Simulation summary

We ran the study of adsorption in HSE06 (starting from r2SCAN+rVV10's structures) on an Ag<sub>2</sub>CdSnSe<sub>2</sub>S<sub>2</sub>(11-1) slab (space group #10) and found that its HSE06-calculated oxygen adsorption energy ΔE_O is 1.96 eV, its HSE06-calculated sulfur adsorption energy ΔE_S is 0.72 eV and its E<sub>ads</sub>(O) − E<sub>ads</sub>(S) (HSE06) is 1.24 eV.